1. Al4SbAs3 (space group P-43m): GFN1-xTB (tight binding) volume per atom 22.6 Å3/atom